Computed values

PtNiGe (space group P4/nmm, no. 129) by DFT (r2SCAN) → density 13.31 g/cm³, energy above competing phases -15 meV/atom, cohesive energy 5.11 eV/atom, states at Fermi level 0.13 per eV per atom
SnCoZr (space group P-62m, no. 189) by r2SCAN+rVV10 → density 8.52 g/cm³, energy above competing phases 21 meV/atom, cohesive energy 5.29 eV/atom, states at Fermi level 0.22 per eV per atom
BaSi5 (space group P6/mmm, no. 191) by DFT-PBEsol → density 4.04 g/cm³, states at Fermi level 0.28 per eV per atom
CrScSe2S (space group P-1, no. 2) by DFT (r2SCAN) → density 4.55 g/cm³, cohesive energy 4.51 eV/atom
MoSe2 (space group P31m, no. 157) by r2SCAN+rVV10 → density 6.68 g/cm³, energy above competing phases 152 meV/atom, cohesive energy 4.41 eV/atom; vs experiment: MoSe2 (P63/mmc): cohesive energy = 4.55 eV per atom (heats of formation); MoSe2 (hexagonal, P63/mmc): density = 6.9 g/cm³ (298 K)
Ni3Zr3Sb4 (space group I-43d, no. 220) by r2SCAN+rVV10 → density 8.36 g/cm³, energy above competing phases -5 meV/atom, cohesive energy 5.12 eV/atom
ThTc2Ge2 (space group I4/mmm) by DFT (r2SCAN) → density 10.17 g/cm³, energy above competing phases 76 meV/atom, cohesive energy 5.72 eV/atom, states at Fermi level 0.82 per eV per atom
Rb2Ag2SeS (space group Amm2) by r2SCAN+rVV10 → density 4.62 g/cm³, energy above competing phases 19 meV/atom, cohesive energy 3.07 eV/atom
PdCuCd2 (space group Fm-3m) by DFT-PBEsol → density 10.23 g/cm³, states at Fermi level 0.32 per eV per atom
Mg3P2 (space group P-3m1, no. 164) by r2SCAN+rVV10 → density 2.32 g/cm³, energy above competing phases 28 meV/atom, cohesive energy 3.29 eV/atom; vs experiment: Mg3P2 (anti-Mn2O3 type, Ia-3): density = 2.06 g/cm³ (298 K)
BiIrZr (space group F-43m, no. 216) by DFT (r2SCAN) → density 12.23 g/cm³, energy above competing phases -140 meV/atom, cohesive energy 5.82 eV/atom
RuTcTiSb (space group P4/nmm, no. 129) by r2SCAN+rVV10 → density 10.00 g/cm³, cohesive energy 5.79 eV/atom, states at Fermi level 0.038 per eV per atom
Zn2F5 (space group Cmmm) by DFT-PBEsol → density 3.95 g/cm³, states at Fermi level 0.40 per eV per atom
SnHgK2Se4 (space group I-42m, no. 121) by r2SCAN+rVV10 → density 5.28 g/cm³, energy above competing phases -26 meV/atom, cohesive energy 2.99 eV/atom; vs experiment: SnHgK2Se4 (tetragonal): density = 5.256 g/cm³ (calculated from X-ray cell)
LuSF (space group P2_13, no. 198) by DFT (r2SCAN) → density 7.03 g/cm³, energy above competing phases 25 meV/atom, cohesive energy 5.94 eV/atom; vs experiment: LuSF (hexagonal β, P63/mmc): density = 6.73 g/cm³ (X-ray density)
Y2ON (space group R-3m, no. 166) by DFT (r2SCAN) → density 6.08 g/cm³, energy above competing phases 27 meV/atom, cohesive energy 6.56 eV/atom, states at Fermi level 0.25 per eV per atom
NiYSi (space group P-6m2, no. 187) by DFT (r2SCAN) → density 5.35 g/cm³, cohesive energy 5.29 eV/atom, states at Fermi level 0.87 per eV per atom
K3SbTe3 (space group P2_13, no. 198) by r2SCAN+rVV10 → density 3.78 g/cm³, energy above competing phases -56 meV/atom, cohesive energy 2.80 eV/atom
CaNa4P6O18 (space group C2/c, no. 15) by DFT (r2SCAN) → density 2.74 g/cm³, energy above competing phases 6 meV/atom, cohesive energy 5.19 eV/atom
LaKO2 (space group P4/nmm, no. 129) by r2SCAN+rVV10 → density 3.79 g/cm³, energy above competing phases 162 meV/atom, cohesive energy 5.46 eV/atom; vs experiment: LaKO2 (α-NaFeO2 type, R-3m): density = 4.72 g/cm³ (X-ray density)
AuAgS (space group Pbcm, no. 57) by r2SCAN+rVV10 → density 7.89 g/cm³, cohesive energy 3.43 eV/atom; vs experiment: AuAgS (petrovskaite): density = 9.44 g/cm³ (X-ray density)
NbCsN2 (space group I-42d, no. 122) by DFT (r2SCAN) → density 4.97 g/cm³, cohesive energy 5.19 eV/atom
Sr2Ge2SeS3 (space group Cc) by DFT (r2SCAN) → density 4.17 g/cm³, energy above competing phases 37 meV/atom, cohesive energy 4.21 eV/atom
Rb2KGe3Cl9 (space group P3c1) by r2SCAN+rVV10 → density 2.83 g/cm³, energy above competing phases 30 meV/atom, cohesive energy 3.30 eV/atom
HfGeTe4 (space group Cmc2_1, no. 36) by r2SCAN+D4 → density 7.00 g/cm³; vs experiment: density = 7.35 g/cm³ (orthorhombic, 113 K, X-ray density)
ReMo (space group Pm-3m, no. 221) by DFT (r2SCAN) → density 15.40 g/cm³, energy above competing phases 91 meV/atom, cohesive energy 6.51 eV/atom, states at Fermi level 0.89 per eV per atom
RbHI2 (space group I4/mcm, no. 140) by r2SCAN+rVV10 → density 3.90 g/cm³, energy above competing phases 11 meV/atom, cohesive energy 2.39 eV/atom
IrMgH3 (space group P-3m1, no. 164) by DFT (r2SCAN) → density 7.68 g/cm³, cohesive energy 3.29 eV/atom, states at Fermi level 0.267 per eV per atom
MoZrCaH6 (space group F-43m, no. 216), spin polarization neglected by DFT (r2SCAN) → density 4.57 g/cm³, cohesive energy 3.45 eV/atom
Ru3CeB2 (space group P6/mmm, no. 191) by DFT (r2SCAN) → density 9.79 g/cm³, energy above competing phases -23 meV/atom, cohesive energy 6.41 eV/atom, states at Fermi level 0.65 per eV per atom
CoLi2O2F (space group R3m, no. 160), spin polarization neglected by r2SCAN+U → density 4.18 g/cm³
MgAgAs-type PtLuSb by r2SCAN+rVV10 → density 12.08 g/cm³, energy above competing phases -207 meV/atom, cohesive energy 5.80 eV/atom